DFT results

r2SCAN on r2SCAN+rVV10 geometries gives a surface Ru atom (bonded to 9 Ru, and to O of the adsorbate; 0.1 Å above the adsorbate-free surface's top heavy atom; one of 2 alike) beside intact adsorbed (3-aminopropyl)triethoxysilane on clean Ru(0001) (coverage 0.63 × 10¹⁴ cm⁻²) a ground-state Bader charge of Ru of 0.07 e and a Bader charge of Ru with the core hole (hole charge included) of -0.20 e.